DFT results

ordered TiPtGe0.5Si0.5 [P-4m2] by GW (G₀W₀@PBE) -> calculated band-gap energy 1.3 eV
NbN [I41md] by DFT (PBEsol) (remark: doubtful: the gap is so narrow that the bands may be inverted) -> directionally averaged hole effective mass (harmonic mean) 0.833 m₀